Task: estimate the r2SCAN+rVV10 result for an atomically thin sheet of tetragonal CrPO5 (P4/n) (number of layers: 1).
Answer: ΔEf -2.1 eV per atom

Q: What does DFT (PBEsol) give for monoclinic Rb2NaLiCu2As2 (Pm)?
A: The ΔEf is -0.3 eV per atom.

Q: What does PET-MAD-S 1.6 (machine-learned potential) give for monoclinic In3AlGa2P6 (Cm)?
A: The ΔEf is -0.5 eV per atom.

Q: What does TM give for trigonal InSnBi (P3m1) (remark: doubtful: it includes the strain energy of another functional's geometry)?
A: The ΔEf is 0.0 eV per atom.

Q: What does LAK give for monoclinic Al4InGaP4As2 (Cm) (remark: doubtful: it includes the strain energy of another functional's geometry)?
A: The ΔEf is -0.6 eV per atom.

Q: What does PET-OMat-S (machine-learned potential) give for tetragonal Ag2Al (P4/nmm)?
A: The ΔEf is 0.0 eV per atom.

Task: estimate the DFT (PBEsol) result for Ti4GaC2As (P-6m2).
Answer: ΔEf -0.9 eV per atom

Q: What does DFT (PBEsol) give for rhombohedral Sr2PdZn (R3m)?
A: The ΔEf is -0.4 eV per atom.

Q: What does r2SCAN meta-GGA give for hexagonal SrAu3Zn2 (P6/mmm)?
A: The ΔEf is -0.5 eV per atom.

Q: What does DFT (PBEsol) give for orthorhombic Co2Pt3Cu7 (Cmmm)?
A: The ΔEf is 0.0 eV per atom.

Q: What does mBEEF give for monoclinic Sr4ZnCdO6 (C2/m)?
A: The ΔEf is -2.4 eV per atom.

Q: What does r2SCAN+SOC give for cubic MgLaZnIn (F-43m) (remark: doubtful: it includes the strain energy of another functional's geometry)?
A: The ΔEf is -0.4 eV per atom.

Task: estimate the DFT (PBEsol) result for orthorhombic Ni3PtAg2Cu2Al8 (Fmm2).
Answer: ΔEf -0.3 eV per atom

Q: What does MACE-MPA-0 (machine-learned potential) give for monoclinic Fe3Pt4Ni2 (C2/m)?
A: The ΔEf is -0.2 eV per atom.

Task: estimate the optB88-vdW result for Ni5Pd3B4 (Cm) (remark: doubtful: it includes the strain energy of another functional's geometry).
Answer: ΔEf -0.2 eV per atom

Q: What does DFT (PBEsol) give for tetragonal Mg4Ag4Bi3Sb (I4mm)?
A: The ΔEf is -0.2 eV per atom.

Q: What does DFT (PBEsol) give for monoclinic Sn3Si2CGe4 (C2)?
A: The ΔEf is 0.2 eV per atom.

Task: estimate the HSE06 hybrid DFT result for NaLi3Be4Sb4 (I4mm).
Answer: ΔEf -0.3 eV per atom

Q: What does r2SCAN meta-GGA give for cristobalite-type GeO2 (P4_12_12)?
A: The ΔEf is -1.7 eV per atom.
In the lab, GeO2 (phase not stated) shows a formation enthalpy of -580 kJ/mol (298 K).

Task: estimate the DFT (PBEsol) result for tetragonal LaIrCoP2 (I-4m2).
Answer: ΔEf -1.0 eV per atom

Task: estimate the GAM result for BaBi2As (C2/m) (remark: doubtful: it includes the strain energy of another functional's geometry).
Answer: ΔEf -0.3 eV per atom

Task: estimate the PET-MAD-S 1.6 (machine-learned potential) result for tetragonal YRhAu2 (I-4m2).
Answer: ΔEf -0.6 eV per atom

Q: What does PET-OMat-S (machine-learned potential) give for monoclinic Li4Ba2SrCaBi4 (C2/m)?
A: The ΔEf is -0.8 eV per atom.

Task: estimate the HSE06 hybrid DFT result for rhombohedral RbCd4P2As (R-3m) (remark: doubtful: it includes the strain energy of another functional's geometry).
Answer: ΔEf -0.3 eV per atom